DFT results

PBEsol+D3(BJ) predicts that a two-dimensional structure of SnSe₂ (stannic selenide) (isotropic in-plane strain of +0.5%) has an electron affinity χ of 5.39 eV.
DFT (LDA) gives a two-dimensional structure of BiSb₃S₆ (remark: doubtful) an electron affinity χ of 4.19 eV.
hybrid DFT (HSE06) gives a two-dimensional structure of GaTe (gallium monotelluride) an electron affinity χ of 3.47 eV.
RPBE gives a sheet of MoSe2 (+0.5% biaxial strain in its plane) an electron affinity χ of 3.96 eV.
r2SCAN+SOC predicts that a two-dimensional structure of Sb₂Te₃ (diantimony tritelluride) has an electron affinity χ of 4.54 eV.
DFT-PBEsol predicts that a two-dimensional structure of GeBi₂Te₄ has an electron affinity χ of 4.25 eV.
DFT-PBEsol predicts that a two-dimensional structure of ordered AlSe₀.₅S₀.₅ (isotropic in-plane strain of +2%) has an electron affinity χ of 4.09 eV.
HSE06@PBE gives a two-dimensional structure of ordered In₀.₃₇₅Ga₀.₆₂₅Se (isotropic in-plane strain of -2%) (remark: doubtful) an electron affinity χ of 3.32 eV.
HSEsol gives a two-dimensional structure of HfSSe an electron affinity χ of 4.92 eV.
DFT-PBE gives a two-dimensional structure of HfSeO (isotropic in-plane strain of +0.5%) (remark: doubtful) an electron affinity χ of 2.48 eV.
HSE06@PBE predicts that a two-dimensional structure of PbTe (lead monotelluride) has an electron affinity χ of 3.08 eV.
DFT-PBE gives a two-dimensional structure of HfS₂ (hafnium(IV) sulfide) an electron affinity χ of 5.09 eV.
HSEsol predicts that a two-dimensional structure of BiSBr (bismuth thiobromide) (isotropic in-plane strain of +1.5%) has an electron affinity χ of 5.22 eV.
hybrid DFT (HSE06) predicts that a sheet of MoTe2 (+2.4% biaxial strain in its plane) has an electron affinity χ of 4.01 eV.
DFT-PBEsol gives a sheet of BiSbSe3 an electron affinity χ of 5.00 eV.
DFT-PBEsol gives a sheet of CdSeMoO6 an electron affinity χ of 5.10 eV.